DFT results

| Formula | Symmetry | System | Functional | Remark | Result | experimental value |
|---|---|---|---|---|---|---|
| Pd5CdP | P4/mmm | substitutional sulfur impurity at the phosphorus site, site fraction 1/4 | DFT-r2SCAN | - | density of states within about 0.4 eV of the Fermi level 0.334 states/eV per atom | - |
| URhAl | P-62m | - | HISS | - | density of states within about 0.4 eV of the Fermi level 0.447 states/eV per atom; spin polarisation near the Fermi level 2.58 %; largest spin moment on one atom 1.991 μB | ordered moment = 0.94 μB (ZrNiAl type, for U, polarized neutron diffraction) |
| Co3Si | P6_3/mmc | substitutional rhenium impurity at the cobalt site, site fraction 1/18 | DFT (LDA) | - | density of states within about 0.4 eV of the Fermi level 1.315 states/eV per atom | - |
| Ni5PbAs | P4/mmm | - | DFT-r2SCAN | - | density of states within about 0.4 eV of the Fermi level 0.541 states/eV per atom | - |
| Hf4AuGeN2 | P-6m2 | As substituting for Au, 1 in 4 | DFT-HSE06 | - | density of states within about 0.4 eV of the Fermi level 0.299 states/eV per atom | - |
| NbCo2Al3 | P4/mmm | Zn substituting for Al (8-fold site), 1 in 12 | r²SCAN+rVV10 | - | density of states within about 0.4 eV of the Fermi level 0.448 states/eV per atom | - |
| NbRh | Pmma | - | DFT-r2SCAN | - | density of states within about 0.4 eV of the Fermi level 0.862 states/eV per atom | - |
| InTe | Fm-3m | - | HSE12s | doubtful: the k-mesh, or the interpolation on it, may be too coarse | density of states within about 0.4 eV of the Fermi level 0.419 states/eV per atom | - |
| IrO2 | Pa-3 | - | BLYP | - | density of states within about 0.4 eV of the Fermi level 0.624 states/eV per atom | - |
| TaRuP | Pnma | neutral antisite ruthenium on the tantalum sublattice, supercell size: 24 atoms | TM | - | density of states within about 0.4 eV of the Fermi level 0.392 states/eV per atom | - |
| Ir2RhGa4 | I4/mmm | - | HISS | - | density of states within about 0.4 eV of the Fermi level 0.301 states/eV per atom | - |
| Ta12GeSe23 | P31m | - | r²SCAN+D3(BJ) | - | density of states within about 0.4 eV of the Fermi level 0.626 states/eV per atom | - |
| rhombohedral Sb | R-3m | substitutional zirconium, site fraction 1/54 | r²SCAN+D3(BJ) | - | density of states within about 0.4 eV of the Fermi level 0.286 states/eV per atom | - |
| Ca2Cu3InGa4 | P-4m2 | Pb substituting for In, 1 in 4 | DFT-r2SCAN | - | density of states within about 0.4 eV of the Fermi level 0.355 states/eV per atom | - |
| MnSnIn4S8 | R3m | - | DFT (LDA) | not the ground state | density of states within about 0.4 eV of the Fermi level 0.315 states/eV per atom; spin polarisation near the Fermi level -55.25 %; largest spin moment on one atom 1.409 μB | - |
| Mo15Si2Sb10 | Cm | closely spaced impurity pair | DFT-PBEsol | - | density of states within about 0.4 eV of the Fermi level 0.578 states/eV per atom; interaction energy of the pair (negative for attraction) -0.058 eV | - |
| Mg2FeRh4Ge | P4/mmm | neutral antisite rhodium on the magnesium sublattice (site 1 of 2), supercell size: 32 atoms | DFT-r2SCAN | - | density of states within about 0.4 eV of the Fermi level 0.330 states/eV per atom; spin polarisation near the Fermi level -6.37 %; net spin moment of the cell 18.07 μB; largest spin moment on one atom 3.560 μB | - |
| MgLa2CBi | P4/mmm | Sn substituting for Mg, 1 in 6 | OFR2 | - | density of states within about 0.4 eV of the Fermi level 0.438 states/eV per atom | - |
| Ti3VGeSi7 | P2 | neutral Ti vacancy (next to 10 Si), 36-atom cell | DFT-PBEsol | - | density of states within about 0.4 eV of the Fermi level 0.416 states/eV per atom | - |
| LaZnNiGe2 | I-4m2 | substitutional magnesium impurity at the zinc site, site fraction 1/5 | r²SCAN+rVV10 | - | density of states within about 0.4 eV of the Fermi level 0.310 states/eV per atom | - |
| Sr2PtPd3 | R-3m | neutral Pt vacancy, 24-atom cell | OFR2 | - | density of states within about 0.4 eV of the Fermi level 0.441 states/eV per atom | - |
| ScAu2Zn | Fm-3m | substitutional yttrium impurity at the scandium site, site fraction 1/8 | DFT-r2SCAN | - | density of states within about 0.4 eV of the Fermi level 0.448 states/eV per atom | - |
| LaRuGe | P4/nmm | - | DFT-PBEsol | - | density of states within about 0.4 eV of the Fermi level 0.708 states/eV per atom | - |
| Mg7YZn5 | Cm | neutral magnesium-site vacancy (next to 6 Mg, 2 Y and 4 Zn), supercell size: 26 atoms | DFT-HSE06 | - | density of states within about 0.4 eV of the Fermi level 0.331 states/eV per atom | - |
| Ag2CuSiS4 | I-4 | neutral antisite copper on the silicon sublattice, supercell size: 32 atoms | DFT-PBEsol | doubtful: the average over energy may be far from the value at the Fermi level itself, and can even change the other way | density of states within about 0.4 eV of the Fermi level 0.556 states/eV per atom | - |
| Ge2Si3C5 | - | 2D slab | r²SCAN+SOC | - | density of states within about 0.4 eV of the Fermi level 0.106 states/eV per atom | - |
| Y2Ir3GaSi4 | P-4m2 | neutral antisite gallium on the iridium sublattice (5-fold site), supercell size: 30 atoms | mBEEF | doubtful: the average over energy may be far from the value at the Fermi level itself, and can even change the other way | density of states within about 0.4 eV of the Fermi level 0.390 states/eV per atom | - |
| Ni | Fm-3m | neutral B interstitial, 27-atom cell | DFT-PBEsol | - | density of states within about 0.4 eV of the Fermi level 1.484 states/eV per atom; spin polarisation near the Fermi level -57.03 %; net spin moment of the cell 13.66 μB; largest spin moment on one atom 0.609 μB | - |
| Zr4GaAl | P4/mcc | - | r²SCAN+SOC | - | density of states within about 0.4 eV of the Fermi level 1.056 states/eV per atom | - |
| La2AuGa7 | P-4m2 | neutral gallium-site vacancy (site 1 of 5), supercell size: 30 atoms | DFT-PBEsol | - | density of states within about 0.4 eV of the Fermi level 0.350 states/eV per atom | - |
| Ti12PtIn3 | P4/mmm | neutral Ti vacancy (site 2 of 5), 32-atom cell | r²SCAN+SOC | - | density of states within about 0.4 eV of the Fermi level 1.216 states/eV per atom | - |
| Sc3Si5 | P31m | substitutional gallium impurity at the silicon site (6-fold site), site fraction 1/15 | HSEsol | - | density of states within about 0.4 eV of the Fermi level 0.270 states/eV per atom | - |